Simulation summary

initially bare m-ZrO2(-111) after substitution of 6.8 O/nm² by 2 Cl per O removed, 1.33 nm² surface cell by rev-vdW-DF2//r²SCAN+rVV10 (remark: a rebuilt layer, which a real surface needn't reach) → change in the vacuum level from the unmodified surface, with potentials aligned deep in the slab 1.39 eV